Compound, Space group, Theory, Result
IrGaSi₆, R3̄, r²SCAN, atomic volume 16.4 Å^3/atom
Pt₂AuIn₃Sn₃, P3m1, r2SCAN+rVV10, heat of formation -0.44 eV per atom
La₃Bi₂Te₃, I4/mmm, "Ziman's formula (on r2SCAN's electron-phonon coupling, with PBEsol's spin-orbit correction)", "d ln ρe-ph/dT at T = 300 K (r2SCAN, SOC-corrected where applicable) 0.342 % per K"
Ag₂MgSiO₄, I4̄, r²SCAN, heat of formation -1.94 eV per atom
LiMgCoB₆, Pmma, PBEsol, heat of formation -0.18 eV per atom
ScAsS, P21/m, r²SCAN, mass density 3.78 g/cm3; energy of cohesion 4.74 eV per atom; DOS(EF) 0.062 per eV per atom
KNaTaWO₆, R3m, r²SCAN, total magnetic moment per atom 0.00 Bohr magnetons per atom
NiNb₂O₆, Pbcn, "r2SCAN+U, with HSE06's ε∞", ω_max(Γ) with LO–TO splitting 885 1/cm; static birefringence Δn(0) 1.86